{"compound": "Ba4ZrN4(001) slab", "space_group": "P-1", "system": "Ba termination above BaN2, from the bulk band edges", "method": "r²SCAN", "remark": "The ionisation energy lies outside the usual range, so it may be wrong", "EA [eV]": -0.22}
{"compound": "Pt2AuZn4", "space_group": "Cmmm", "system": "(001) surface, ending in AuZn2 over Pt2Zn2 and, on the other side, ending in Pt2Zn2 over AuZn2", "method": "r²SCAN", "average surface energy [J m⁻²]": 1.09, "mean direction-averaged surface stress (tensile positive) [N/m]": 2.5}
{"compound": "La4MnOS6(11-20) slab", "space_group": "P63mc", "system": "S termination above LaS and La2MnOS2, from the bulk band edges", "method": "HSE", "ionisation energy [eV]": 6.64}
{"compound": "Sr4As2O(103) slab", "space_group": "I4/mmm", "system": "a half layer of Sr termination above As, from the bulk band edges", "method": "r2SCAN+rVV10", "EA [eV]": 0.61}
{"compound": "zincblende zinc selenide", "system": "Ga_{i} diffusion, 1+ charge state", "method": "HSE", "remark": "this method missed its lab check", "migration barrier in all three dimensions [eV]": 0.77}
{"compound": "Ca2Ge7O16", "space_group": "P-4b2", "system": "Al substitutional on Ge, site 4g at 0.37 0.87 0", "method": "r2SCAN with HSE06 band edges", "emission linewidth at 300 K for electron capture by the 0 charge state [eV]": 0.73}
{"compound": "6H-perovskite Ba3CaRu2O9(10-10) slab", "system": "a half layer of Ba2Ca2 termination above O", "method": "r²SCAN", "energy of filled surface states above the top of the valence band [eV]": 0.22, "depth of empty surface states below the conduction band minimum [eV]": 0.17, "isotropic surface stress f (tensile positive) [N/m]": 0.9}
{"compound": "strontium metaniobate (SrNb2O6)", "space_group": "P21/c", "system": "(012) face, 2 O termination above SrO2, from the bulk band edges", "method": "r²SCAN", "ionisation energy [eV]": 6.53}